Within MACE-MPA-0+D3(BJ) (machine-learned potential), a gallium-for-mercury substitution in CdHg2S3 (space group C2, No. 5) (1 out of 8) is found to have an energy of substitution of -0.8 eV.